Calculations on pseudomorphic platinum on the bare (100) face of cubic-phase TaN (1 ML) with r2SCAN+rVV10 (remark: depends on the slab's thickness, as the crystal is unstable; includes a change of the substrate itself; a soft, vacancy-free slab, unlike the real crystal) yield a d-band center of the top layer relative to the Fermi level of -2.42 eV.